DFT results

Compound & Space group & Case & Functional & Remark & Result \\
\hline
Mg₈SSe₇ & P3m1 & under biaxial strain of -4.5% in the (0001) plane & HSE06 & - & V/N 24.4 Å³ per atom \\
Ag₄TiTe₄ & I4̄2m & - & PET-OMat-S (machine-learned potential) & without LO-TO splitting & maximum zone-center phonon frequency (no LO-TO splitting) 234 1/cm \\
Hf₄Pt₃Co & Pm & - & r²SCAN & - & density of states within about 0.2 eV of the Fermi energy 0.537 states/eV per atom; Hill shear modulus 49.73 GPa; Hill-averaged Young's modulus 136.8 GPa; VRH Poisson's ratio 0.376; longitudinal sound velocity vl (polycrystalline) 3.987 km s⁻¹; shear sound speed (polycrystalline) 1.779 km s⁻¹ \\
Cu₂CdSnTe₄ & I4̄2m & -1.5% uniaxial strain parallel to [100] & PBEsol & - & V/N 29.4 Å³ per atom \\